Calculated properties

monoclinic BaLa₂HfO₆ [#14], (001)-oriented surface, 4.4 Å thick film by SevenNet-l3i5+D3(BJ) (machine-learned potential) => surface energy 1.3 J/m²